According to rev-vdW-DF2, hexagonal SrNiO3 in P63/mmc (at 6 GPa) has a volume of 11.3 Å³ per atom.
At the EAM (force field) level, CoNi in P4/nmm shows a volume of 11.6 Å³ per atom.
According to PBEsol, PbZn4SSe4 in I-4m2 has a volume of 24.3 Å³ per atom.
At the rVV10 level, C12H8Br2AuN4 in P-1 (at 7.5 GPa) shows a volume of 9.9 Å³ per atom.